{"compound": "bare Ru(0001)", "system": "Cl atom (in BCl2; bonded to B, and to Ru of the surface; one of 2 alike) of reacted BCl3 (split into BCl2 (on Ru) and Cl (on Ru)), coverage 0.99 per nm²", "method": "PBEsol ΔSCF on r²SCAN+rVV10 geometries", "remark": "its lab check passed, but had no case like this; other products may be lower", "core-level Cl 2p3/2 binding energy (from the Fermi level, calibrated to one measured line) [eV]": 199.16}
{"compound": "aqueous speciation reaction [Zr(OH)4(H2O)2] + C2H4O2 = [Zr(C2H3O2)(OH)3(H2O)2] + H2O", "system": "ligand, in any protonation state: acetate", "method": "ωB97M-V/C-PCM//B3LYP-D4 with no outer waters", "remark": "not checked against measurements, and ωB97M-V/SMD's mean absolute error on binding constants is 8.1 log units", "log10 of the equilibrium constant at 25 °C": 4.5}
{"compound": "an isolated pair of neutral Na and P atoms", "system": "lowest electronic state found, head-on collision, by centre-of-mass energy", "method": "scalar-relativistic CCSD(T)", "remark": "not checked against measurements", "distance of closest approach (at 1000 eV) [Å]": 0.363, "distance of closest approach (at 3000 eV) [Å]": 0.2232}
{"compound": "GaN:Be (P63mc, [Be] = 1.2×10²¹ cm⁻³, 2.78% of Ga sites)", "system": "periodic dopants in the neutral charge state, lattice vectors of the r2SCAN-relaxed undoped host, spin-orbit effects omitted", "method": "TASK on r²SCAN geometries", "remark": "not checked against measurements", "band velocity relative to the undoped band's (corrected for the array's band folding, at the Fermi surface)": 0.98, "spectral weight kept by the unfolded band (at the Fermi surface) [%]": 90, "share of the band on Be (at the Fermi surface) [%]": 0.6, "share of the band on the replaced atom before doping (at the Fermi surface) [%]": 0.6}
{"compound": "gas-phase reaction NbO(OMe)3 → NbO(OMe)2 + OMe", "method": "PBE0-D3(BJ)", "remark": "not checked against measurements", "bond dissociation enthalpy at 298 K [kJ/mol]": 431.1, "reaction entropy at 298 K and 1 bar [J/(mol K)]": 183}
{"compound": "surface reaction CH3CHCH2N(CH3)CH3_ads → CH3CCH2N(CH3)CH3_ads + H_ads on NiSi(111), Ni/Si termination", "method": "r²SCAN+rVV10//rev-vdW-DF2", "remark": "not checked against measurements", "reaction energy (each species adsorbed separately) [eV]": -0.28}
{"compound": "peroxide O-O dimer (self-trapped holes, defect charge +2) in amorphous Ga-Zn-O (2:1 Ga:Zn)", "system": "located within a few Å of an O atom contributing to the VBM, whose bonds were originally 1.82 Å to Ga and 1.90 and 1.94 Å to Zn, εF at the CBM, relative to the defect-free host", "method": "r²SCAN", "remark": "a learned potential made the glass; not checked against measurements, and a related check on crystals missed; one site in one model", "formation energy (charge +2) [eV]": 4.03}
{"compound": "transfer of one fluorine atom from adsorbed Mo(NH3)F3 to the Mo/N-terminated β-Mo2N(001) surface to leave adsorbed Mo(NH3)F2", "method": "optB88-vdW//rev-vdW-DF2", "remark": "this method puts whole depositions too far uphill", "reaction energy (each species adsorbed separately) [eV]": -0.09}
{"compound": "I⁺ fragment ion production via e⁻ + BClI2 → BClI + I⁺ + 2e⁻ in the gas phase", "method": "B2GP-PLYP-D3(BJ)//ωB97X-D3(BJ)", "remark": "not checked against measurements", "thermochemical threshold energy at 0 K [eV]": 13.62}
{"compound": "intermetallic NiAl", "space_group": "Pm-3m", "system": "freestanding [100]-oriented nanowire, 0.91 nm in diameter,, 16 atoms per unit cell, composition Al8Ni8, T = 300 K, transport along the wire axis", "method": "PBEsol on rescaled r²SCAN geometries", "remark": "not checked against measurements; functionals differ widely on its moments", "ballistic conductance [G₀]": 11.4, "ballistic conductance per cross-sectional area [×10¹⁵ S/m²]": 1.35, "ratio to the bulk's ballistic conductance per area": 1.36, "ratio to the bulk's conductivity (at the same constant relaxation time)": 0.773}
{"compound": "Si(001)-(2×1) slab with the remaining surface sites passivated by hydrogen", "system": "band of the rock of GeH3 bonded to Si (mixed with the motion of the slab's own bonds; 4 modes per cell) at the reacting site after the step Ge2H6(g) → GeH3* + GeH3* (at the two atoms of one dimer (bare Si and bare Si)), 2.4 nm² supercell", "method": "PBEsol", "remark": "not checked against measurements; the product may have lower forms; rough, from few k-points", "infrared intensity (per cell, summed over both in-plane directions) [km/mol]": 24}
{"compound": "N,N'-diisopropylacetamidine adsorbed on α-cristobalite SiO2(101) with 4.9 single silanols per nm²", "system": "molecular adsorption, coverage 0.61 nm⁻²", "method": "r²SCAN+rVV10", "net Bader charge on the adsorbate [e]": 0.13, "vacuum level shift on adsorption [eV]": -0.99}
{"compound": "wurtzite GaN doped with Ge (18.8% of cation sites), charge-compensated by cation vacancies (6.25% of cation sites)", "system": "fully relaxed Ga36Ge9N48 supercell, one special quasi-random structure", "method": "PBEsol", "remark": "not checked against measurements", "longitudinal sound speed along c at open circuit [km/s]": 7.61}
{"compound": "gas-phase reaction Si(CH3)3(OCH3) + cyclo[OSiH2OSiH2OSiH2OSiH2] → Si(CH3)3(OSiH2OSiH2OSiH2OSiH2OCH3)", "system": "second reactant: a molecular model of a siloxane ring of four Si; surface modeled: silica", "method": "ωB97X-D3(BJ)", "Si-O distance (reacting bond in the first reactant) [Å]": 1.66, "Si-O Mayer bond order (reacting bond in the first reactant)": 1.12, "Hirshfeld charge on the Si in the first reactant [e]": 0.43, "Si-O distance (reacting bond in the second reactant) [Å]": 1.63, "Si-O Mayer bond order (reacting bond in the second reactant)": 1.12, "Hirshfeld charge on the Si at the reaction site in the second reactant [e]": 0.5}
{"compound": "strontium titanium oxide (SrTiO3)", "space_group": "Pm-3m", "system": "cubic perovskite lattice, sheared along [100] on the (001) plane, other strains unconstrained", "method": "r²SCAN", "remark": "in r2SCAN the structure is unstable, or nearly so, even before it's strained", "volume change (at 1.4% shear strain) [%]": 0.0, "volume change (at 3.5% shear strain) [%]": 0.0, "volume change (at 7% shear strain) [%]": 0.1, "volume change (at 10.5% shear strain) [%]": 0.2, "volume change (at 14% shear strain) [%]": 0.5, "volume change (at 17.5% shear strain) [%]": 0.8}
{"compound": "interstitial H in amorphous In-Zn oxide (In:Zn = 5:1)", "system": "mean over sites", "method": "HSE06 (relaxed in HSE06)", "remark": "a learned potential made the glass; not checked against measurements; the RPA puts such levels lower in energy; some of its traps are shallow in r2SCAN, and may ionise in a larger cell", "transition level below conduction band (+1/-1) [eV]": -1.10, "transition level below conduction band (+1/-1, after any downhill hop at each charge) [eV]": -1.12}